Task: estimate the DFT-r2SCAN result for CeMnO3 perovskite [Pnma, #62].
Answer: largest site-resolved magnetic moment 3.48 μB, magnetization 0.96 T, unsigned degree of spin polarisation at EF 100 % and energy of the lowest non-ferromagnetic order relative to the ferromagnetic state 4.1 meV per magnetic atom

Task: estimate the DFT-r2SCAN result for Zr3Cu2Zn4 intermetallic [I41/amd, #141].
Answer: largest site-resolved magnetic moment 0.77 μB, magnetization 0.28 T, unsigned degree of spin polarisation at EF 17 % and energy of the lowest non-ferromagnetic order relative to the ferromagnetic state 60 meV per magnetic atom

Q: What does r2SCAN+rVV10 give for cesium manganese telluride (Cs2Mn3Te4) [C222, #21]?
A: The largest site-resolved magnetic moment is 4.32 μB, the magnetization is 0.19 T and the energy of the lowest non-ferromagnetic order relative to the ferromagnetic state is -226 meV per magnetic atom.

Q: What does DFT-r2SCAN give for GdOF (gadolinium oxyfluoride) [P-62m, #189] (remark: the magnetic order is undecided)?
A: The largest site-resolved magnetic moment is 6.91 μB, the magnetization is 0.00 T and the energy of the lowest non-ferromagnetic order relative to the ferromagnetic state is -1 meV per magnetic atom.